Calculated properties

zinc-blende GaAs [F-43m], S on As's site next to interstitial H, charge 0, atom: As with 4 Ga at 2.42 to 2.46 Å, 2.9 Å from the defect / r2SCAN ΔSCF (remark: such values missed their lab check; one k-point can split like atoms by about 0.3 eV) / As 3d binding energy shift with respect to the pristine bulk: -0.13 eV / initial-state As 3d binding-energy shift with respect to the pristine crystal: -0.15 eV / final-state term of the As 3d CLS (referenced to the defect-free bulk): 0.02 eV